We ran GGA-PBEsol on a free-standing 2D crystal of AlSe and found that its CBM depth below vacuum is 3.21 eV.
When Cu substituting for Si in FeSi [Pm-3m] (1 in 16) is calculated with r²SCAN+rVV10, the substitutional energy is 1.03 eV.
We ran HSE on As_{Te} (site 1 of 3) in CuHg2AlTe4 [Pmn2_1] (6.25% As doping) (remark: doubtful: the run may have ended in a false, metastable or unconverged electronic or spin state) and found that its calculated HOMO-LUMO gap is 0.000 eV.
We ran GGA-PBEsol on V_{Zr}^{0} (8-fold site) in Zr5Pb3P [P6_3/mcm] (relative to the pure elements, supercell of 36 atoms) and found that its energy of formation is 2.12 eV.